Simulation summary

At the ωB97M-V//r2SCAN+rVV10 level, AlMe2Cl adsorbed on Si0.5Ge0.5(100), with OH on each dimer's Si and H on its Ge, on alternate sides of the row (coverage 0.82 per nm², intact) (remark: not checked against measurements; one random arrangement of the alloy) shows an adsorption energy relative to half a free dimethylaluminum chloride molecule, [AlMe2Cl]2 of -0.95 eV.
According to RPBE + defect scattering theory, v(Mo) in Al8Mo3 (C2/m) (the 4i Mo site, cell with β = 101°) (remark: not checked against measurements; only the initial slope, as a whole at.% may add far less; may not be converged with the cell's size) has an orientationally averaged specific residual resistivity (dilute limit) of 15100 μΩ cm per at.%.
According to B2GP-PLYP-D3(BJ)//ωB97X-D3(BJ), the gas-phase dissociative electron attachment e⁻ + RhBr2 → RhBr⁻ + Br (remark: not checked against measurements) has a thermodynamic threshold energy at 0 K of 0.75 eV.
At the rev-vdW-DF2 level, AlCl3 adsorbed on bare NiAl(110) (coverage 1.08 per nm², intact) (remark: the same calculation in r2SCAN+rVV10 missed its lab check; counts from the monomer, though the vapour can be largely dimers) shows an Ead (negative values indicate attraction to the surface) of -1.69 eV.
According to r2SCAN + Boltzmann transport with a constant relaxation time, AgMo6Se8 (R-3) (r2SCAN structure) (remark: this method missed its lab check on Hall coefficients for a constant mean free path) has an ordinary low-field Hall coefficient RH for B ∥ a at 295 K (negative for electrons) of -5.76 ×10⁻¹⁰ m³/C, a normal Hall coefficient at 295 K in a weak magnetic field parallel to c (negative for n-type conduction) of -6.61 ×10⁻¹⁰ m³/C and an ordinary Hall effect (OHE) coefficient averaged over orientations at 295 K (weak field, negative for electrons) of -6.04 ×10⁻¹⁰ m³/C.
At the transition-state theory on r2SCAN+rVV10 level, trimethylindium adsorbed on a full inhibitor layer of (dimethylamino)trimethylsilane (bound by SiMe3(NMe2) → SiC5H14N* + ½ H2; 2.0 per nm²), less one molecule per cell, on clean Mo(110) (1.54 nm² cell, gas at 10 Pa) (remark: not checked against measurements; with estimated vibrations) shows a log10 of the equilibrium fractional coverage by the intact molecule at 250 °C, ignoring reactions of -6.2.
At the rev-vdW-DF2//r2SCAN+rVV10 level, the reaction Ru(PhEt)(Et-chd) → Ru(PhEt)* + Et-chd (Ru(PhEt)(Et-chd) = (1-ethyl-1,4-cyclohexadiene)(ethylbenzene)ruthenium) at a full inhibitor layer of butanal (bound by butanal → C4H8O*; 0.9 per nm²) on amorphous Si3N4 surface with 4.3 NH2 nm⁻² and 4.3 NH nm⁻² (1.16 nm² cell) (remark: not checked against measurements; from a constrained structure, not a true saddle; its edge-sharing tetrahedra may be unusually reactive; one patch of a glass that a learned potential made; the slab has a lower form) shows a transition-state energy referenced to the reactants at infinite separation of 0.80 eV, an activation barrier from the adsorbed state of 1.74 eV and an ETS(inhibited) − ETS(uninhibited), each at its best site of -0.70 eV.
According to ωB97M-V without VV10//ωB97X-D3(BJ), gaseous Te(NMe2)(OH) (name: (dimethylamido)(hydroxo)tellurium) (remark: not checked against measurements) has an orientationally averaged static electronic polarizability of 11.8 Å³.
At the DFT (r2SCAN) level, monoclinic (P21/c) HfO2 with La on 6.25% of the cation sites and compensating vacancies on 1.56% of the O sites, with the dopants filling adjacent cation planes in turn, normal to the polar phase's c axis (stress-free, Hf30La2O63 cell) (remark: not checked against measurements) shows an energy referenced to the polar Pca21 structure of -30.6 meV per formula unit.
According to DFT (r2SCAN), near-interfacial V_O in an amorphous Al2O3/In3GaZn2O8 bilayer, both layers amorphous (0.6 Å into the amorphous In3GaZn2O8 from interface 2, total charge +1, reaction: H in the O vacancy → the vacancy + H on a nearby anion) (remark: one path at one site in one model; not checked against measurements) has a ΔE‡ (forward) of 1.51 eV.
According to DFT-PBEsol, a random distribution of tantalum vacancies in tantalum(III) nitride (P-6m2) (5.9 per 100 lattice sites, or 12% of the Ta sites) has a N(EF) of 0.21 states/(eV atom).
At the binary-encounter-Bethe (BEB) theory on Hartree-Fock orbitals with an ωB97M-V threshold level, gaseous Ge(OH)(dmamp) (name: (1-dimethylamino-2-methyl-2-propoxo)(hydroxo)germanium) (remark: not checked against measurements) shows a k_ion (Maxwellian electrons, kBT = 2 eV) of 6e-16 m³/s, a k_ion (Maxwellian electrons, kBT = 3 eV) of 4.3e-15 m³/s, a k_ion (Maxwellian electrons, kBT = 5 eV) of 2.8e-14 m³/s and a k_ion (Maxwellian electrons, kBT = 10 eV) of 1.5e-13 m³/s.
At the DFT (r2SCAN) level, N_O in amorphous In-Ga-Zn-O (In:Ga:Zn = 5:1:6) (at an O site originally bonded to Zn at 1.91 Å, Zn at 1.93 Å, Zn at 1.94 Å, Zn at 1.98 Å) (remark: a learned potential made the glass; not checked against measurements, and a related check on crystals missed; a single hole may be bound too weakly; one site in one model; the holes would rather be in the valence band) shows a donor ionization energy (0/+1) of 1.19 eV and a (0/+1) level relative to the valence band maximum of -0.08 eV.
At the HISS + one-dimensional multiphonon theory with HSE06 coupling level, the (Li(Ga) + v(N)) complex in wurtzite gallium mononitride (P6_3mc) (net spin 0 μB at charge +1 and 1 μB at charge 0) (remark: one charge is never the lowest (negative U); from an extrapolated curve; such values missed their lab check badly, and real capture can be far faster) shows an electron capture cross section by direct multiphonon emission at room temperature for the defect in charge state +1 of 2.3e-16 cm².
At the r2SCAN+rVV10 level, pseudomorphic Ti on Rh(111) (remark: this method missed its lab check on wetting; the slab's magnetism may be an artefact) shows an energy cost per film atom of growing monolayer 1 from strain-free bulk metal (negative when wetting is favoured) of -0.41 eV, a formation energy per atom of monolayer 2 relative to the unstrained bulk metal of 0.13 eV, a formation energy per atom of monolayer 3 relative to the unstrained bulk metal of 0.24 eV, a γ(1 ML/substrate) − γ(bare substrate), with μ_metal = E_bulk of -1.05 J/m^2, an Eb per atom at 1 ML vs. free atoms (positive = bound) of 5.28 eV and an energy per film atom to move the first monolayer from on top of the substrate to just below its top layer of -0.99 eV.
At the DFT (LDA) level, rutile TiO2 with 2 Al for Ti and 2 Cl for O in 8 formula units (lowest arrangement found, stress-free, space group Cm, the ideal rutile cell's axes a ≤ b, single domain at 0 K and fixed strain) (remark: the same calculation in r2SCAN+rVV10 missed its lab check; the cell is polar, so this may be a frozen ferroelectric's response; undoped rutile TiO2 comes out much too soft) shows a secant permittivity along c between ±1 MV/cm of 43.1, a dielectric polarization induced by a c-axis bias of 1 MV/cm of the stiffer polarity of 3.71 μC/cm2, a stored energy density at 1 MV/cm along c (stiffer field polarity) of 1.85 J/cm³, a P(1 MV/cm) − P(0) along c in the softer sense of 3.74 μC/cm2 and a c-axis energy storage density (ESD) at 1 MV/cm for the softer polarity of 1.87 J/cm³.
According to rev-vdW-DF2//r2SCAN+rVV10, the etch step (*Ge)2(*GeBr)GeBr → the surface without it + GeBr2(g) (GeBr2 leaving, with its neighbour's Br; once the site has reacted with 1 Br2) on unpassivated Ge(100) surface, p(2×2) reconstruction with buckled dimers (1.28 nm² cell) (remark: r2SCAN+rVV10 missed its lab check on desorption; for the first to leave a perfect terrace) has a ΔE_rxn including desorption of the products of 3.08 eV.
At the r2SCAN + Boltzmann transport with a constant mean free path level, W2NiB2 (Immm) (r2SCAN structure, axes a < b < c) (remark: this method missed its lab check; the bands' parts of the mean Hall coefficient nearly cancel, so unequal scattering could change even its sign) shows an apparent carrier concentration from the magnitude of the mean Hall coefficient at 295 K of 3.11 ×10²² cm⁻³ and a Hall mobility per nanometre of carrier mean free path (T = 295 K) of 1.14 cm²/(V s).
At the r2SCAN+rVV10 level, a full inhibitor layer of aniline (bound by aniline → C6H6N* + H*) on clean (001) surface of C54-type TiSi2 (1.57 nm² cell, 4.5 molecules per nm²) (remark: the full layer is bonded otherwise than a lone molecule; the slab has a lower form) shows a work function φ of 3.91 eV.
At the RPBE on rescaled r2SCAN geometries level, interstitial O in Pt (Fm-3m) (most stable site, O next to 4 Pt, O taken from O2 gas) (remark: the same calculation in r2SCAN missed its lab check on heats of solution; run without spin, though r2SCAN would give the crystal moments) shows a solution energy E_sol excluding zero-point energy of 1.79 eV and an energy of solution corrected for zero-point vibrations using r2SCAN frequencies of 1.84 eV.
According to ωB97M-V/SMD//B3LYP-D4, the aqueous-phase oxidation of GeH2(OH)-SGeH3 (a model cluster for GeS2) with Br2 at the Ge-S bond (3 further explicit waters, etchant at 1 mol/L, multistep oxidation) (remark: this method missed its lab check; the vibrations don't confirm a saddle) has an electronic energy of the second transition state relative to the separated reactants (Ge-O forms and Ge-S breaks) of -33.5 kJ/mol.
At the r2SCAN on HSE06 geometries level, B on C's site next to O on C's site in 4H-SiC (P63mc) (4H polytype, charge 0, spin 1/2, on the hexagonal site of C and the quasi-cubic site of C, about Cs symmetry, nucleus: Si with 3 C at 1.86 to 1.87 Å, with the most spin) (remark: the isotropic part lacks core polarization) shows a Fermi-contact hyperfine coupling a for silicon-29 of -404 MHz and an anisotropic ²⁹Si hyperfine constant b (A∥ = a + 2b) of -64.2 MHz.
According to transition-state theory on optB88-vdW//r2SCAN+rVV10, MoCl5 adsorbed on a full inhibitor layer of 1,3-dimethylimidazol-2-ylidene (bound by IMe + H* → C5H9N2*; 0.7 per nm²) on amorphous SiO2 film surface with an areal OH density of 4.1/nm² (1.45 nm² cell) (remark: not checked against measurements; one patch of a glass that a learned potential made; the slab has a lower form; with estimated vibrations) has an activation energy of non-dissociative desorption at 400 °C (Arrhenius) of 2.13 eV, a base-10 logarithm of the rate constant for desorption of the intact molecule in s⁻¹ at 250 °C of -2.9, a base-10 logarithm of the rate constant for desorption of the intact molecule in s⁻¹ at 400 °C of 1.7 and a base-10 logarithm of the rate constant for desorption of the intact molecule in s⁻¹ at 550 °C of 4.6.
At the RPBE ΔSCF on r2SCAN+rVV10 geometries level, a surface Ru atom (bonded to 6 Al and 4 Ru, and to 2 I and Ti of the adsorbate; 0.4 Å above the adsorbate-free surface's top heavy atom) beside intact adsorbed TiI4 on bare RuAl(110) (coverage 1.00 per nm²) (remark: its lab check passed, but had no case like this; partly dissociated, with a bond stretched by over 18%; its calibration, in a metal, may not carry over; at best metastable, as a reacted form is lower) shows an EB(Ru 3d5/2) (EF = 0, calibrated to one experimental line) of 279.07 eV.